Computed values

| Formula | Space group | System | Functional | Remark | E_surf [J m-2] |
|---|---|---|---|---|---|
| orthorhombic intermetallic TiTaMo2 | Cmcm, No. 63 | (0 0 1) face, 9.0 Å film | HSE03 | doubtful: it includes the strain energy of another functional's geometry | 2.49 |
| triclinic intermetallic HfZr3Nb | P-1, No. 2 | (0 1 0) face, 14.0 Å film | r²SCAN | - | 1.70 |
| In4P2AsSb | P3m1 | (11-20) surface, 4.3 Å film | r²SCAN | - | 0.42 |
| cubic intermetallic ZrFeRhGa | F-43m, No. 216 | (1 1 0) face, 8.6 Å film | LDA | doubtful: it includes the strain energy of another functional's geometry | 2.41 |
| In2Te3 | R-3c | (0001) surface, 6.7 Å film | HSE06 | doubtful: it includes the strain energy of another functional's geometry | 0.07 |
| tetragonal SrRu2SiP | I4mm, No. 107 | (1 0 0) face, 8.2 Å film | r²SCAN | - | 1.81 |
| V4InC2Sb | P-6m2 | (11-20) surface, 7.7 Å film | r2SCAN+SOC | doubtful: it includes the strain energy of another functional's geometry | 1.95 |
| orthorhombic intermetallic IrIn3 | Cmcm, No. 63 | (0 1 0) face, 9.6 Å film | optB88-vdW | doubtful: it includes the strain energy of another functional's geometry | 0.85 |